DFT results

r²SCAN predicts that Ta2Cu2CS2 (P-3m1) has a net moment of 0.00 μB/atom. r²SCAN gives Ni2Ge (Pnma) (slab: large) (remark: −0.69 eV on another face) an adsorption energy of H by r2SCAN of -0.20 eV. r²SCAN predicts that La2OTe2 (Ibam) (temperature: 1300, phases: crystal) has a volume of the crystal at 1300 K, by ab initio dynamics of 30.44 Å³ per atom. Experiment gives MgS (Fm-3m) an electronic permittivity of 5.11 (rock-salt). r²SCAN gives rock-salt MgS an electronic permittivity by r2SCAN of 4.91. r²SCAN predicts that Y3NiPd (R3) has a bulk modulus of 66 GPa. r²SCAN gives RhPtGe4 (100) (P4/mmm) a surface energy of 0.92 J/m2. r²SCAN predicts that GdO (0001) (P3m1) has a surface energy of 0.38 J/m2. r²SCAN gives V5Ni2Rh (P-4m2) a computed band gap of 0.00 eV. r²SCAN predicts that VFe3Co4 (R-3m) has a largest atomic moment of 3.13 μB, a magnetisation of 2.05 T, a size of the spin polarisation at Fermi level of 20 % and a lead of parallel spins over the best other order of 46.4 meV per magnetic atom. Measurements on Zn(OH)2 (P212121) find a density of 3.053 g/cm³ (ε). r²SCAN predicts that Zn(OH)2 (P212121) has a density of 3.15 g/cm³, an energy above competing phases of -1 meV/atom and a cohesive energy of 3.65 eV/atom. HSE06 gives BeHf4Zr2Cl12 (P-1) a computed band gap of 1.63 eV. HSE06 predicts that Cd3SiO5 (R3m) has a computed band gap of 1.67 eV. r²SCAN gives Sc3Mn3Al7Si5 (P6_3/mmc) a net moment of 0.00 μB/atom. r²SCAN predicts that Ba3Sr9Bi4Br12 (110) (Pmmm) has a surface energy of 0.37 J/m2. r²SCAN predicts that P at infinite dilution in MnP-type PdGe has a heat of solution of P of 0.17 eV, a heat of solution of P at saturation of 0.55 eV and a change of volume by one atom of P of -1.8 Å³. r2SCANh gives AuCd16Ge8Si8P31 (P1) a net moment of 0.00 μB/atom. HSE06 gives K29Li3Si32 (R-3) a computed band gap of 2.33 eV. r²SCAN predicts that Zr3NbMoMnGe3 (Immm) has a net moment of 0.02 μB/atom. HSE06 gives Sr16AcBi8Sc7O48 (P-1) a volume of 14.0 Å³/atom. r2SCAN+rVV10 gives AlTe (P6_3/mmc) a computed band gap of 1.08 eV. r2SCAN+rVV10 predicts that Tl2CS3 (112) (Cmcm) has a surface energy of 0.20 J/m2. r²SCAN predicts that Rh2ZrSn (I4/mmm) has a density of 10.20 g/cm³, an energy above competing phases of 4 meV/atom, a cohesive energy of 5.79 eV/atom and a states at Fermi level of 0.33 per eV per atom. r²SCAN predicts that the (211) surface of Mn2O3 (Pbcn) has a surface energy of 0.93 J/m2. r²SCAN gives SrSi4O9 (C2/m) a shear modulus of 36 GPa and a Young's modulus of 84 GPa.